Simulation summary

Calculations on the reaction (CH3)2NNH2* → CH3N(CH2)NH2* + H* on Mo(110) precovered with 1.8 CH2CHCHCH2 per nm² (1.12 nm² cell) with rev-vdW-DF2 (remark: this method missed its lab check on clean surfaces' barriers; any barrier to entering the layer is left out) yield an apparent activation barrier, referenced to the gas-phase reactant of -1.02 eV.
Calculations on the reaction Ru(PhEt)(chd)* → Ru(cyclo[C(CHCH3)CHCHCHCHCH])(chd)* + H* on Ru(0001) precovered with 7.5 NH per nm² (1.59 nm² cell, PhEt: ethylbenzene, chd: 1,3-cyclohexadiene) with rev-vdW-DF2 (remark: this method missed its lab check on clean surfaces' barriers; any barrier to entering the layer is left out) yield an apparent activation barrier, referenced to the gas-phase reactant of -0.45 eV.
With optB88-vdW//rev-vdW-DF2, we obtain for the reaction Si2H6* → SiH3SiH2* + H* on Rh(111) precovered with 4.0 Cl per nm² (1.01 nm² cell) (remark: the same calculation in rev-vdW-DF2 missed its lab check on clean surfaces' barriers; any barrier to entering the layer is left out; the saddle is mainly another motion than the bond's breaking) an apparent activation barrier, referenced to the gas-phase reactant of -0.71 eV.